Computed values

transition-state theory on r²SCAN+rVV10 run on OH-terminated α-quartz SiO₂(0001) (geminal silanols, 9.7 OH/nm²), etch step (*O)2SiCl2 + HF(g) → (*O)SiCl2F + *OH (HF breaking the Si-O back bond), 1.44 nm² supercell (remark: this method missed its lab check on barriers) finished: common logarithm of the rate in s⁻¹ per empty site for crossing the barrier from the gas at 1 Torr and 25 °C = -15.0, common logarithm of the rate in s⁻¹ per empty site for crossing the barrier from the gas at 1 Torr and 250 °C = -7.6, common logarithm of the rate in s⁻¹ per empty site for crossing the barrier from the gas at 1 Torr and 600 °C = -3.5, log10(k/s⁻¹) for barrier crossing from the adsorbed state at 25 °C = -12.5, log10(k/s⁻¹) for barrier crossing from the adsorbed state at 250 °C = -1.9, log10(k/s⁻¹) for barrier crossing from the adsorbed state at 600 °C = 3.8
transition-state theory on rev-vdW-DF2//r²SCAN+rVV10 run on otherwise H-covered Si(001) with a (2×1) reconstruction, reaction SiH2Cl2(g) → SiHCl2* + H* (dissociative adsorption) at neighbouring atoms of two dimers in one row (bare Si and bare Si), surface cell area 2.36 nm² (remark: r2SCAN+rVV10 missed its lab check on barriers; a barrierless path may exist) finished: lg(r/s⁻¹) per free surface site, gas → TS, 1 Torr, 600 °C = 4.4, lg(r/s⁻¹) per free surface site, gas → TS, 1 Torr, 800 °C = 4.0, lg(r/s⁻¹) per free surface site, gas → TS, 1 Torr, 1000 °C = 3.8
transition-state theory on RPBE//r²SCAN+rVV10 run on H-covered Si(001)-2×1, reaction SnCl4(g) + H* → SnCl3* + HCl(g) (exchange with a surface group; the two bonds swap partners) at a surface Ge atom next to Si, 2.36 nm² cell (remark: not checked against measurements; a lower path may exist) finished: lg(r/s⁻¹) per free surface site, gas → TS, 1 Torr, 400 °C = -12.7, lg(r/s⁻¹) per free surface site, gas → TS, 1 Torr, 600 °C = -9.2, lg(r/s⁻¹) per free surface site, gas → TS, 1 Torr, 800 °C = -7.0, lg(r/s⁻¹) per free surface site, gas → TS, 1 Torr, 1000 °C = -5.4